First-principles data

When the isolated neutral Na–Y diatomic system (lowest potential curve found, separated-atom asymptote set to zero) is calculated with scalar-relativistic CCSD(T) (remark: not checked against measurements), the interaction energy (0.3 Å apart) is 3339.9 eV, the interaction energy (0.35 Å apart) is 2277.8 eV, the interaction energy (0.4 Å apart) is 1619.6 eV, the interaction energy (0.45 Å apart) is 1193.0 eV, the interaction energy (0.5 Å apart) is 898.1 eV and the interaction energy (0.6 Å apart) is 513.5 eV. When the gas-phase ion-pair formation e⁻ + Mo(NtBu)H2 → Mo(NtBu)H⁺ + H⁻ + e⁻ is calculated with PBE0-D3(BJ)//ωB97X-D3(BJ) (remark: not checked against measurements), the thermochemical threshold energy at 0 K is 8.57 eV. We ran HSE06 on r²SCAN geometries on a Ga atom (bonded to 5 O; 3.05 Å from the defect) at interstitial H (charge -1; as a hydroxyl; nearest metals Ga at 2.4 Å, Zn at 2.8 Å, In at 2.9 Å, Ga at 3.0 Å and Ga at 3.2 Å) in low-density non-crystalline InGaZnO4 (mass density 5.24 g/cm³) (remark: such values missed their lab check; a learned potential made the glass; it may ionize in a larger cell; metals trap two of the electrons, and in HSE06 such forms are almost never as stable as charge +1; includes a lasting rearrangement of the glass; the sign means little, as η is near 1) and found that its quadrupole coupling C_Q of ⁷¹Ga is -15.8 MHz. When Ru substituting for Sc at the Σ5 (310)[001] symmetric tilt grain boundary in L12 Al3Sc (substituting for Sc 1.9 Å from the boundary plane, one solute atom per 1.06 nm²) is calculated with DFT (r2SCAN) (remark: not checked against measurements), the segregation energy from a substitutional site in bulk Al3Sc (negative if bound) is -0.81 eV. We ran r²SCAN+rVV10 on a free-standing (0001) film of 7 cation layers cut from α (corundum, R-3c) Al2O3 (indexed on a 4.8 × 4.8 × 13.0 Å cell, 2×2 cell, bare) (remark: not checked against measurements; the k-mesh can miss a band edge) and found that its electron affinity (from the bulk band edge, mean of both faces) is -0.42 eV. We ran transition-state theory on optB88-vdW//r²SCAN+rVV10 on the reaction SiHCl3 → SiCl3* + H* on dried a-SiO2 with strained, exposed Si sites and 1.4 free OH/nm² (in-plane cell area 1.45 nm², pressure of the gas 10 Pa) (remark: r2SCAN+rVV10 missed its lab check on sticking probabilities; one patch of a glass that a learned potential made; the slab has a lower form) and found that its Arrhenius activation energy of the reaction from the adsorbed state (250 °C) is 0.80 eV, its log10 of the rate constant of the reaction from the adsorbed state in s⁻¹ (250 °C) is 3.9, its log10 of the reverse rate constant in s⁻¹ (250 °C) is -3.7 and its log10 of the forward rate per site in s⁻¹, ignoring the reverse reaction (250 °C) is -1.8. When the isolated neutral Cu–Ag diatomic system (lowest potential curve found, separated-atom asymptote set to zero) is calculated with scalar-relativistic Hartree-Fock (remark: not checked against measurements), the interaction energy (0.3 Å apart) is 8570.9 eV, the interaction energy (0.35 Å apart) is 5755.6 eV, the interaction energy (0.4 Å apart) is 3997.2 eV, the interaction energy (0.45 Å apart) is 2881.5 eV, the interaction energy (0.5 Å apart) is 2086.3 eV and the interaction energy (0.6 Å apart) is 1087.3 eV. When the surface step CH3C(CH2)NC* + O* → CH3C(CH)NC* + OH* on the (111) face of nickel is calculated with rev-vdW-DF2, the C-H distance in the transition state (breaking bond) is 1.42 Å, the H-O distance in the transition state (forming bond) is 1.29 Å, the magnitude of the transition state's imaginary frequency (rigid slab) is 1452 cm-1, the net Bader charge on the adsorbate in the transition state is -1.27 e and the zero-point correction to the forward barrier is -0.15 eV. When interstitial C in theta-TaN (P-6m2) (in the lowest form on its migration path) is calculated with DFT-PBEsol (remark: a rival form or path lies close; a doubtful electronic state; not checked against measurements), the relaxation volume is 12.4 Å³. When a Cl atom (in Cl3Ge; bonded to Ge) of reacted GeCl4 (split into Cl3Ge (on Al and Ni) and Cl (on Al and Ni)) on bare NiAl(110) (coverage 1.08 per nm²) is calculated with r²SCAN ΔSCF on r²SCAN+rVV10 geometries (remark: not checked against measurements; other products may be lower), the core-level Cl 2p3/2 binding-energy shift (relative to Cl bonded to Ge in gaseous GeCl4, after adding the adsorbate-free surface's work function) is -3.01 eV, the initial-state part of the Cl 2p3/2 shift (relative to Cl bonded to Ge in gaseous GeCl4, after adding the adsorbate-free surface's work function) is -0.63 eV and the final-state (screening) part of the Cl 2p3/2 shift (relative to Cl bonded to Ge in gaseous GeCl4, after adding the adsorbate-free surface's work function) is -2.38 eV. When the reaction acac* + NH3* → Hacac* + NH2* on Co(0001) (Hacac: acetylacetone (enol), acac: acetylacetonate) is calculated with optB88-vdW//rev-vdW-DF2 (remark: the same calculation in rev-vdW-DF2 missed its lab check), the activation barrier from the separately adsorbed reactants is 1.07 eV. When the gas-phase silylation BCl3 + SiH4 → BCl2SiH3 + HCl is calculated with transition-state theory with Eckart tunneling on ωB97M-V//ωB97X-D3(BJ) (remark: not checked against measurements), the log10 of the rate constant in cm³ molecule⁻¹ s⁻¹ (100 °C, high-pressure limit) is -39.0, the log10 of the rate constant in cm³ molecule⁻¹ s⁻¹ (200 °C, high-pressure limit) is -33.4, the log10 of the rate constant in cm³ molecule⁻¹ s⁻¹ (300 °C, high-pressure limit) is -29.6 and the log10 of the rate constant in cm³ molecule⁻¹ s⁻¹ (400 °C, high-pressure limit) is -27.0. We ran DFT (r2SCAN) on Mn substituting for Al at the Σ5 (310)[001] symmetric tilt grain boundary in CsCl-type IrAl (most stable site, one solute atom per 0.85 nm²) and found that its shortest Mn-Ir distance from the solute is 2.75 Å, its shortest Mn-Al distance from the solute is 2.98 Å, its Bader charge of the Mn solute is 0.97 e, its Hirshfeld magnetic moment of the Mn solute is 4.01 μB and its Voronoi volume of the Mn solute is 16.2 Å³. We ran ωB97X-D3(BJ) on the gas-phase reaction MoCl5 + Si(NH2)4 → Mo(NH2)Cl4 + SiCl(NH2)3 (second reactant: a molecular model of an amino group; surface modeled: silicon nitride) and found that its activation entropy at 298 K and 1 bar (from separated reactants, doublet path) is -196.5 J/(mol K) and its zero-point contribution to the activation enthalpy (from separated reactants, doublet path) is 7.7 kJ/mol. We ran a collision-limit estimate on CCSD(T)//PBE0-D3(BJ) on the gas-phase reaction IrF2 → IrF + F (remark: not checked against measurements; spin-orbit coupling is treated only roughly; the program warned about an electronic state) and found that its log10 of an upper bound on the high-pressure rate constant in s⁻¹ (200 °C) is -41.0, its log10 of an upper bound on the high-pressure rate constant in s⁻¹ (300 °C) is -30.9 and its log10 of an upper bound on the high-pressure rate constant in s⁻¹ (400 °C) is -23.9. When an O atom (bonded to 1 In and 3 Zn; 3.44 Å from the defect) at interstitial H (charge -1; as H on metal; nearest metals Ga at 1.6 Å, Zn at 2.0 Å, Ga at 2.6 Å, Ga at 2.9 Å and Ga at 3.0 Å) in amorphous In-Ga-Zn oxide (In:Ga:Zn = 1:3:2) is calculated with DFT (r2SCAN) (remark: such values missed their lab check; a learned potential made the glass; usually not the lowest form at this charge), the quadrupole coupling C_Q of ¹⁷O is -3.04 MHz and the field-gradient asymmetry η is 0.41. When gaseous GeHI3 (name: triiodogermane) is calculated with binary-encounter-Bethe (BEB) theory on Hartree-Fock orbitals with an ωB97M-V threshold (remark: not checked against measurements), the total electron-impact ionization cross section at 70 eV is 18.4 Å², the total electron-impact ionization cross section at 100 eV is 16.7 Å², the total electron-impact ionization cross section at 200 eV is 12.1 Å², the total electron-impact ionization cross section at 500 eV is 6.56 Å² and the total electron-impact ionization cross section at 1000 eV is 3.86 Å². We ran hybrid DFT (HSE06) on V_O near the a-SiO2/a-InGaZnO4 interface (z = 5.6 Å into a-SiO2 (z = 0 at interface 1), bonding neighbors: 2 Si) (remark: one site in one model) and found that its net spin moment (charge state 0) is 0.00 μB and its shortest distance across the vacancy, Si-Si (charge state 0) is 2.43 Å. We ran PBEsol on r²SCAN+rVV10 geometries on a shorted capacitor of tetragonal (P4mm) BaTiO3 (001) between SrO-ended SrRuO3(001) electrodes (17 cation planes thick, ending in TiO2, at -2% biaxial strain, cubic perovskite SrRuO3 strained to fit the film, abrupt single-domain model) (remark: the same calculation in r2SCAN+rVV10 missed its lab check; sensitive to spin; a band edge is near the Fermi level in r2SCAN+rVV10, so carriers may spill into the film; includes any change in the interface's bonding) and found that its change in the electron barrier on polarization switching (pointing away from the electrode minus toward it) is 1.10 eV. We ran transition-state theory on optB88-vdW//r²SCAN+rVV10 (no better than guessing on published processes) on the initial uptake of tetraisopropoxohafnium with no inhibitor on bare W(110) vs. amorphous Si3N4 (4.3 nm⁻² NH2, 4.3 nm⁻² NH) (at 10 Pa precursor) (remark: r2SCAN+rVV10 missed its lab check on sticking probabilities; first steps on ideal surfaces, not a film's selectivity; one patch of a glass that a learned potential made; the slab has a lower form; this approach missed its lab check on selectivity; uptake on W(110) may be too high) and found that its log10 of the uptake rate on W(110) over that on Si3N4 (150 °C) is 0.0, its log10 of the uptake rate on W(110) over that on Si3N4 (250 °C) is 0.0 and its log10 of the uptake rate on W(110) over that on Si3N4 (350 °C) is 0.2. We ran ωB97M-V//ωB97X-D3(BJ) on gaseous Rh(acac)(chd) (name: (acetylacetonato)(1,3-cyclohexadiene)rhodium) and found that its change in the cation's energy on relaxing from the neutral's geometry is -0.31 eV. When CCHO* → HCO* + C* on Ir(111) is calculated with rev-vdW-DF2, the C-C distance in the transition state (breaking bond) is 2.00 Å, the magnitude of the transition state's imaginary frequency (rigid slab) is 302 cm-1, the net Bader charge on the adsorbate in the transition state is -0.66 e and the zero-point correction to the forward barrier is -0.04 eV. We ran r²SCAN with HSE06 band edges + a hydrogenic model with r²SCAN's band mass on a titanium interstitial (Ti_i) in corundum-type Ga2O3 (at the chemical-potential limit giving the lowest formation energy, Δμ(Ti) = -3.44 eV (elemental reference)) (remark: a lower state may be missing; not converged with the cell's size; not checked against measurements) and found that its formation energy with Fermi level at valence band top (charge +1) is 2.36 eV. We ran RPBE//rev-vdW-DF2 on SiOCH3 adsorbate on TaSi2(10-12), Si-terminated (remark: the same calculation in rev-vdW-DF2 missed its lab check) and found that its formation energy (against CH4(g), H2O(g), SiH4(g) and H2(g)) is 0.41 eV.